{"compound": "W at the Ir Σ3 (111)[11̄0] symmetric tilt GB (fcc)", "system": "most stable site, one solute atom per 0.77 nm²", "method": "DFT-r2SCAN", "shortest W-Ir distance from the solute [Å]": 2.70, "net Bader charge of the W solute [e]": 1.37, "Voronoi atomic volume of segregated W [Å³]": 14.0}